Computed values

Ru_Ir defect 4.4 Å beneath the Al/Ir-terminated (110) surface of IrAl / rev-vdW-DF2 / Ru z-coordinate relative to the top atoms of the clean slab (positive towards vacuum): -4.43 Å / Ru offset from the lattice site: 0.00 Å / r(Ru–nearest Al): 2.57 Å / r(Ru–nearest Ir): 2.99 Å / net Bader charge of Ru: -1.68 e / maximum displacement of the host atoms: 0.04 Å
substitutional Ru impurity at a lattice site 2.2 Å beneath the (111) surface of Rh / rev-vdW-DF2 / Ru z-coordinate relative to the top atoms of the clean slab (positive towards vacuum): -2.14 Å / Ru offset from the lattice site: 0.01 Å / r(Ru–nearest Rh): 2.63 Å / net Bader charge of Ru: 0.27 e / maximum displacement of the host atoms: 0.02 Å
Ru_Si defect 4.4 Å beneath the Co/Si-terminated (100) surface of CoSi / rev-vdW-DF2 / Ru z-coordinate relative to the top atoms of the clean slab (positive towards vacuum): -4.31 Å / Ru offset from the lattice site: 0.15 Å / r(Ru–nearest Co): 2.48 Å / r(Ru–nearest Si): 2.57 Å / net Bader charge of Ru: -0.25 e / maximum displacement of the host atoms: 0.32 Å
Ru in place of one Si atom 4.2 Å below the Ru/Si-terminated CsCl-type RuSi(110) surface / rev-vdW-DF2 / Ru z-coordinate relative to the top atoms of the clean slab (positive towards vacuum): -4.20 Å / Ru offset from the lattice site: 0.01 Å / interatomic distance between Ru and the closest other Ru: 2.55 Å / r(Ru–nearest Si): 2.89 Å / net Bader charge of Ru: 0.00 e / maximum displacement of the host atoms: 0.08 Å